Simulation summary

Task: estimate the mBJ result for WGeO4 [Pnna, No. 52] (+1% (010) biaxial strain) (remark: doubtful).
Answer: directional harmonic mean hole mass ⟨1/m_h*⟩⁻¹ 3.958 mₑ

Q: What does GLLB-SC give for cubic RbPbCl3?
A: The directional harmonic mean hole mass ⟨1/m_h*⟩⁻¹ is 0.232 mₑ.

Task: estimate the DFT-PBE result for HfZr3O8 [Pmm2] (remark: doubtful).
Answer: directional harmonic mean hole mass ⟨1/m_h*⟩⁻¹ 1.612 mₑ

Task: estimate the DFT-PBE result for Tl2CdSe2O6 [R-3m] (on the lattice of K2CdSe2O6).
Answer: directional harmonic mean hole mass ⟨1/m_h*⟩⁻¹ 1.453 mₑ

Task: estimate the DFT-PBEsol result for Pb3SnTi2O9 [Cmm2].
Answer: directional harmonic mean hole mass ⟨1/m_h*⟩⁻¹ 0.548 mₑ

Task: estimate the GLLB-SC result for Ga3P2N [Cc, No. 9].
Answer: directional harmonic mean hole mass ⟨1/m_h*⟩⁻¹ 0.352 mₑ

Q: What does DFT-PBEsol give for Ga3AlPAs3 [R3m] (-1% biaxial strain in the (0001) plane)?
A: The directional harmonic mean hole mass ⟨1/m_h*⟩⁻¹ is 0.147 mₑ, the energy difference ΔE with respect to the unstrained lattice is 2.453 meV per atom and the average in-plane stress (tensile positive) is -1.726 GPa.

Task: estimate the revPBE result for Sr2ZrHfO6 [P4/mmm, No. 123] (external pressure of 8 GPa) (remark: doubtful).
Answer: directional harmonic mean hole mass ⟨1/m_h*⟩⁻¹ 1.230 mₑ

Q: What does rSCAN give for ordered Ga1.5Al0.5O3 [Cm, No. 8]?
A: The directional harmonic mean hole mass ⟨1/m_h*⟩⁻¹ is 3.382 mₑ.

Q: What does DFT (r2SCAN) give for a two-dimensional crystal of Bi2GaSbTe6?
A: The directional harmonic mean hole mass ⟨1/m_h*⟩⁻¹ is 0.438 mₑ.

Task: estimate the r²SCAN+D3(BJ) result for BrF3 [Cmc21, No. 36] (+3% strain along the [001] axis, no transverse cell relaxation).
Answer: directional harmonic mean hole mass ⟨1/m_h*⟩⁻¹ 1.968 mₑ, energy difference ΔE with respect to the unstrained lattice 0.452 meV per atom and applied uniaxial stress (σ > 0 for tension) 1.039 GPa

Task: estimate the SCAN result for Al2PAs [Pmn21] (on the lattice of Ga2PAs).
Answer: directional harmonic mean hole mass ⟨1/m_h*⟩⁻¹ 0.366 mₑ

Task: estimate the DFT (r2SCAN) result for CdSnO3 [R32, No. 155] (external pressure of 5 GPa).
Answer: directional harmonic mean hole mass ⟨1/m_h*⟩⁻¹ 1.556 mₑ

Task: estimate the DFT (LDA) result for BN [P-6m2] (+3% biaxial strain in the (0001) plane, other dimensions held) (remark: doubtful).
Answer: directional harmonic mean hole mass ⟨1/m_h*⟩⁻¹ 0.919 mₑ

Task: estimate the GLLB-SC result for Na2GeO3 [Cmc21, No. 36] (+3% (001) biaxial strain).
Answer: directional harmonic mean hole mass ⟨1/m_h*⟩⁻¹ 3.780 mₑ

Task: estimate the GFN1-xTB (tight binding) result for W2Mo2Se7Te [Cm, No. 8] (remark: doubtful: it relaxed to a cell whose proportions differ from the given one's by over 8%).
Answer: directional harmonic mean hole mass ⟨1/m_h*⟩⁻¹ 0.797 mₑ